We ran B3LYP-D4/C-PCM on the fourth transition state in the aqueous cleavage of the Si-N bond of Si(NHSiH3)F2-NHSiH3 (a cluster model of silicon nitride) by two HF (3 further explicit waters, etchant at 1 mol/L, its parts already together, associative path; at this point: Si-O forms) and found that its Si-N distance (bond to the leaving group) is 1.892 Å, its magnitude of the imaginary frequency is 71 cm-1, its Si-O distance (forming bond) is 3.048 Å and its angle between the forming bond and the bond to the leaving group is 65 degrees.
We ran B3LYP-D4/C-PCM on the first transition state in the aqueous cleavage of the Si-N bond of SiCl(OH)2-NHSiH3 (a cluster model of nitride with leftover Cl) by water (helped by NH3) (3 further explicit waters, etchant at 1 mol/L, associative path; at this point: Si-O forms and 2 H transfers) and found that its Si-N distance (bond to the leaving group) is 1.718 Å, its magnitude of the imaginary frequency is 369 cm-1, its Si-O distance (forming bond) is 1.929 Å and its angle between the forming bond and the bond to the leaving group is 88 degrees.